Relaxed structures from a DFT study of Nb on W's site next to a vacancy of W in WS2 (P63/mmc); 2H polytype, at the measured lattice

They can include metastable forms, forms that only their symmetry keeps from distorting, and reference structures, such as a clean host or a free molecule. Many lattices were held, and may come from another functional. Learned potentials proposed many of the starting structures, and made any amorphous part.

A supercell with the defect (1 Nb, 80 S and 38 W atoms, charge -1), relaxed in r2SCAN:
119
Lattice="6.306 -10.9223 0 3.153 0 12.323 -11.0355 -8.1917 0" pbc="T T T"
S -3.152 -18.204 1.515
S -4.731 -15.475 1.515
S -1.577 -15.475 1.51
S -6.308 -12.744 1.516
S -3.153 -12.746 1.513
S 0.002 -12.745 1.509
S 3.155 -12.746 1.512
S -7.882 -10.013 1.516
S -4.729 -10.013 1.514
S -1.575 -10.013 1.512
S 1.577 -10.015 1.514
S 4.729 -10.014 1.515
S -6.305 -7.283 1.511
S -3.152 -7.282 1.511
S -0.003 -7.281 1.514
S 3.151 -7.283 1.516
S -4.727 -4.552 1.509
S -1.577 -4.551 1.513
S 1.574 -4.551 1.516
S -0.001 -1.822 1.516
W -4.73 -17.295 3.082
W -1.575 -17.294 3.081
W -6.307 -14.565 3.082
W -3.152 -14.566 3.08
W 0.002 -14.565 3.075
W -7.884 -11.834 3.082
W -4.729 -11.834 3.081
W -1.574 -11.835 3.078
W 1.579 -11.836 3.081
W 4.73 -11.835 3.082
W -9.459 -9.103 3.082
W -6.305 -9.102 3.082
W -3.151 -9.102 3.079
W 0.001 -9.103 3.08
W 3.152 -9.103 3.082
W -4.727 -6.372 3.077
W -1.577 -6.371 3.083
W 1.575 -6.371 3.082
W -3.152 -3.642 3.082
W -0.001 -3.642 3.084
S -3.152 -18.204 4.648
S -4.729 -15.475 4.648
S -1.574 -15.474 4.646
S -6.306 -12.744 4.649
S -3.151 -12.745 4.645
S 0.002 -12.747 4.645
S -7.882 -10.012 4.648
S -4.727 -10.013 4.646
S -1.575 -10.014 4.645
S 1.577 -10.015 4.648
S 4.729 -10.015 4.649
S -6.301 -7.28 4.647
S -3.152 -7.282 4.649
S 3.15 -7.282 4.649
S -4.73 -4.552 4.647
S 3.154 -12.746 4.651
S -0.001 -7.283 4.65
S -1.577 -4.552 4.652
S 1.575 -4.551 4.652
S 0.001 -1.822 4.651
S 3.092 -14.59 7.627
S -1.548 -17.278 7.67
S -3.169 -14.566 7.671
S -0.027 -14.556 7.678
S -4.729 -11.843 7.67
S -1.591 -11.845 7.665
S 1.543 -11.819 7.663
S 4.79 -11.848 7.682
S -6.274 -9.086 7.669
S -3.151 -9.138 7.674
S 0 -9.129 7.678
S 3.153 -9.103 7.677
S 6.314 -9.098 7.675
S -4.682 -6.361 7.697
S -1.577 -6.418 7.686
S 4.711 -6.376 7.675
S 1.53 -6.339 7.703
S 0.038 -3.591 7.688
S 3.183 -3.623 7.679
S 1.64 -0.87 7.673
W -1.592 -15.47 9.241
W 1.581 -15.426 9.241
Nb 3.13 -12.806 9.236
W -3.161 -12.749 9.241
W -0.022 -12.739 9.24
W -4.726 -10.028 9.241
W -1.578 -10.039 9.242
W 1.58 -10.012 9.241
W 4.742 -10.015 9.24
W 7.915 -9.983 9.241
W -6.276 -7.269 9.242
W -3.104 -7.322 9.244
W -0.059 -7.313 9.244
W 3.13 -7.277 9.242
W 6.296 -7.28 9.241
W 4.741 -4.557 9.242
W 1.576 -4.481 9.244
W 0.088 -1.804 9.239
W 3.196 -1.799 9.242
S -1.548 -17.278 10.813
S -3.168 -14.565 10.811
S -0.026 -14.555 10.802
S 3.1 -14.597 10.844
S -4.727 -11.843 10.813
S -1.59 -11.846 10.816
S 1.546 -11.823 10.816
S 4.79 -11.85 10.796
S -6.274 -9.086 10.814
S -3.151 -9.14 10.811
S 0.001 -9.132 10.807
S 3.155 -9.104 10.806
S 6.314 -9.098 10.807
S -4.683 -6.36 10.788
S -1.576 -6.43 10.811
S 4.712 -6.376 10.809
S 1.531 -6.34 10.784
S 0.038 -3.591 10.795
S 3.185 -3.623 10.806
S 1.638 -0.87 10.809
